| compound | symmetry | case | functional | result |
|---|---|---|---|---|
| MgP2 | Pna21 | - | r²SCAN | lowest Γ-point phonon frequency excluding acoustic modes (imaginary reported as negative) 67.84 cm-1; mean high-frequency relative permittivity 6.788; direction-averaged n(0) 2.605 |
| SnAlLiS4 | I-4 | - | SevenNet-l3i5 (machine-learned potential) | lowest Γ-point phonon frequency excluding acoustic modes (imaginary reported as negative) 97.81 cm-1 |
| Sc2Y2Se3S | Pm | - | HSE06 | lowest Γ-point phonon frequency excluding acoustic modes (imaginary reported as negative) 99.85 cm-1 |
| ScSbSe | P4/nmm | ε_[001] = +1.5%, uniaxial | HSE06 | lowest Γ-point phonon frequency excluding acoustic modes (imaginary reported as negative) 48.48 cm-1 |